r2SCAN (VASP) predicts that P on Si's site at the triple Shockley stacking fault (5,3) on (0001) in SiC in P63mc (4H polytype, Zhdanov numbers counted towards the Si face, charge +1) (remark: not checked against measurements; uncertain by about 0.01 eV from the potential step across the fault) has an energy change on moving the guest from a bulk cubic site on its lower-energy side of the polar fault to the site nearest the fault plane (negative if bound) of 0.164 eV and an energy change on moving the guest from a bulk cubic site on its lower-energy side of the polar fault to the lowest-energy site near the fault (negative if bound) of 0.097 eV.

RPBE on r2SCAN geometries predicts that Ru on Mo's site at the coherent twin boundary on (112) in Mo in Im-3m (remark: not checked against measurements) has a segregation energy at the site closest to the fault plane (negative = bound) of -0.379 eV and a segregation energy at the lowest-energy site near the fault (negative = bound) of -0.419 eV.

HSE06 on r2SCAN geometries (VASP) predicts that B_In at the ISF on the (111) plane in InP (indium phosphide) in F4̄3m, No. 216 (in the q = 0 charge state) (remark: not checked against measurements) has a segregation energy at the site closest to the fault plane (negative = bound) of 0.029 eV and a segregation energy at the lowest-energy site near the fault (negative = bound) of -0.017 eV.

PBEsol on r2SCAN geometries predicts that Zn on Al's site at the prismatic stacking fault on (11-20) in AlN in P63mc (with a shift of 1/2[1-101], charge -1) (remark: not checked against measurements) has a segregation energy at the site closest to the fault plane (negative = bound) of -0.243 eV.